Computed values

crystal & space group & case & theory & remark & result & measured \\
\hline
PbZnS2 & P-6m2 & - & vdW-DF-C09 & doubtful: the gap is so narrow that the bands may be inverted & reciprocal of the direction-averaged inverse hole effective mass 1.183 m_e & - \\
Pb2TiSnO6 & I4mm & at 1.5 GPa & DFT (PBE) & - & reciprocal of the direction-averaged inverse hole effective mass 0.685 m_e & - \\
lanthanum yttrium tantalum oxide LaYTa2O8 & No. 3 & - & DFT (PBE) & - & reciprocal of the direction-averaged inverse hole effective mass 2.323 m_e & - \\
cubic gallium arsenide & - & biaxial ε∥ = -1.6%, (001) plane & DFT (PBE) & doubtful: the gap is so narrow that the bands may be inverted & reciprocal of the direction-averaged inverse hole effective mass 0.042 m_e & unstrained GaAs (F-43m): hole mass 0.5 m_e (298 K) \\
Ga2Al3P4As & R3m & - & DFT (PBE) & - & reciprocal of the direction-averaged inverse hole effective mass 0.287 m_e & - \\
Ta3NbN4O4 & Cm & -1% biaxial strain in the (100) plane & GLLB-SC & doubtful & reciprocal of the direction-averaged inverse hole effective mass 1.353 m_e & - \\
ordered Sn0.25Ge0.75Se & No. 6 & biaxially strained by +3% in the (001) plane, cell otherwise fixed & rev-vdW-DF2 & - & reciprocal of the direction-averaged inverse hole effective mass 0.593 m_e; E(ε) − E(0) 11.01 meV/atom; mean in-plane stress σ∥ (positive = tensile) 2.292 GPa & - \\
ordered AlP0.25As0.75 & No. 25 & - & DFT (r2SCAN) & doubtful & reciprocal of the direction-averaged inverse hole effective mass 0.291 m_e & - \\
tungsten dichloride dioxide & No. 26 & -1% uniaxial deformation along [100] & r²SCAN+rVV10 & doubtful & reciprocal of the direction-averaged inverse hole effective mass 1.685 m_e & - \\
Al2Ga4InN8Y & No. 6 & -2.4% uniaxial deformation along [100] & DFT (PBE) & - & reciprocal of the direction-averaged inverse hole effective mass 0.931 m_e & - \\
MgZn7O8 & Cm & +3% uniaxial strain along [100], other dimensions held & DFT (PBEsol) & - & reciprocal of the direction-averaged inverse hole effective mass 0.495 m_e; E(ε) − E(0) 6.379 meV/atom; stress along the uniaxial loading direction (positive for tension) 6.063 GPa & - \\
Ge6Si5Sn & No. 8 & +1% uniaxial deformation along [010] & rev-vdW-DF2 & - & reciprocal of the direction-averaged inverse hole effective mass 0.124 m_e & - \\
strontium zirconium tin oxide Sr2ZrSnO6 & No. 87 & biaxial ε∥ = +2%, (110) plane & DFT (PBE) & doubtful & reciprocal of the direction-averaged inverse hole effective mass 2.112 m_e & - \\
ordered Y3Sc0.5In0.5N4 & No. 12 & - & DFT (PBE) & - & reciprocal of the direction-averaged inverse hole effective mass 0.514 m_e & - \\
BMgO3Rb & No. 194 & - & r²SCAN+rVV10 & - & reciprocal of the direction-averaged inverse hole effective mass 1.441 m_e & - \\
calcium cadmium zinc sulfide CaCdZnS3 & No. 156 & - & DFT-LDA & - & reciprocal of the direction-averaged inverse hole effective mass 0.632 m_e & - \\